Simulation summary

Task: estimate the HSE06 on r2SCAN geometries result for a Ga atom (neighbours O at 1.87, 1.89, 1.94, 1.98 and 2.17 Å; nearest metal Ga at 2.83 Å; 1.9 Å from the defect) at an O vacancy (charge +1; the missing O was bonded to 3 Ga; nearest metals Ga at 1.8 Å, Ga at 1.9 Å, Ga at 2.2 Å, Ga at 3.4 Å and Ga at 3.5 Å) in Ga2O3 in the amorphous state (remark: not checked against measurements; a learned potential made the glass; this method's Ga and In couplings were 30 to 70% too small in two measured radicals; the isotropic part lacks core polarization; this form is never the stable one in HSE06).
Answer: isotropic average Tr(A)/3 of the ⁶⁹Ga hyperfine tensor 170 MHz, principal value of A(⁶⁹Ga) with the smallest magnitude 156 MHz, principal value of A(⁶⁹Ga) with the second-largest magnitude 157 MHz and largest-magnitude ⁶⁹Ga A-tensor principal component 199 MHz

Task: estimate the PBEsol on HSE06 geometries result for the Au interstitial (Au_{i}) in monoclinic hafnium oxide (charge 0, spin 1/2, about C1 symmetry, nucleus: Au with 3 O at 2.17 to 2.35 Å and 4 Hf at 2.59 to 2.81 Å, part of the defect and with the most spin) (remark: transition-metal guests' couplings missed their lab check; this charge is never the stable one).
Answer: isotropic HFCC of gold-197 1496 MHz and dipolar part T of the ¹⁹⁷Au hyperfine coupling (A∥ = a_iso + 2T) 3.14 MHz

Task: estimate the PBEsol ΔSCF on r2SCAN+rVV10 geometries result for a C atom (in a molecule with no bond to the surface; bonded to 3 H and C; one of 3 alike) of intact adsorbed dicobalt hexacarbonyl tert-butylacetylene on OH-terminated amorphous SiO2 (4.1 OH nm⁻²) (0.69 nm⁻² coverage) (remark: not checked against measurements; one small patch, and a learned potential made the glass; the surface is metastable, as it has a lower form).
Answer: core-level C 1s binding-energy shift (relative to C bonded to 3 H and C in gaseous CCTBA) -1.25 eV

Task: estimate the hybrid DFT (HSE06) result for the Fe interstitial (Fe_{i}) in beta-silicon nitride (spin magnetic moments of 3 and 2 μB in charge states -1 and -2, respectively, metastable in charge state -2) (remark: such values missed their lab check).
Answer: lattice relaxation energy in charge state -1, starting from the relaxed structure of charge state -2 0.91 eV, electron–phonon coupling strength (Huang–Rhys factor) in charge state -1, from the geometry of charge state -2 25, 1D effective phonon energy ħΩ, charge -1, -1/-2 CCD 30 meV, lattice relaxation energy in charge state -2, starting from the relaxed structure of charge state -1 0.66 eV, electron–phonon coupling strength (Huang–Rhys factor) in charge state -2, from the geometry of charge state -1 17 and 1D effective phonon energy ħΩ, charge -2, -1/-2 CCD 29 meV

Q: What does ωB97X-D3(BJ) give for an intermediate of the gas-phase silylation Ir(C2H4)2Cp + SiH4 → Ir(C2H4)2(SiH3) + CpH (singlet, containing the reactant's Ir–C bond and the product's Ir–Si bond but no other reacting bond)?
A: The hydrogen–carbon distance for the bond that the reaction forms is 2.51 Å and the Mayer bond order (MBO) of the H–C bond created during the reaction is 0.02.

Q: What does detailed balance with unit sticking on r2SCAN+rVV10//rev-vdW-DF2 give for NiCp2 adsorbed on Ni/Si-terminated NiSi(010) (axes b < a < c) (remark: the same calculation in rev-vdW-DF2 missed its lab check on binding energies)?
A: The desorption rate constant at 200 °C, log10(k/s⁻¹) is -2.5, the desorption rate constant at 300 °C, log10(k/s⁻¹) is 1.2 and the desorption rate constant at 400 °C, log10(k/s⁻¹) is 3.8.

Task: estimate the PBE0-D3(BJ)/SMD//B3LYP-D4 result for the aqueous wet-etch step in which two HF together break the Si-O bond of the SiO2 model SiF3-OSiH3 (associative reaction path, 1 M etchant as a preformed complex, 3 added explicit waters) (remark: this method missed its lab check).
Answer: ΔG_RC relative to isolated reactants (T = 25 °C) 26.0 kJ/mol, ΔG at 25 °C from the separated reactants to the first transition state (Si–F bond formation with hydrogen transfer) 30.3 kJ/mol, Gibbs free energy of the first intermediate (adduct) relative to the separated reactants at 25 °C 13.6 kJ/mol, TS2 free energy at 25 °C referenced to infinitely separated reactants (Si-F bond forming, 2 H transfers) 39.5 kJ/mol, free energy of intermediate 2 (an adduct) with respect to the isolated reactants at 25 °C 3.5 kJ/mol and ΔG(TS3, Si–O cleavage + H transfer) vs. separated reactants at 25 °C 22.4 kJ/mol

Q: What does r2SCAN-D4//ωB97X-D3(BJ) give for the gas-phase dissociation BCl3(SMe2) → BCl2(SMe2) + Cl (remark: not checked against measurements)?
A: The dissociation energy at 0 K is 4.53 eV.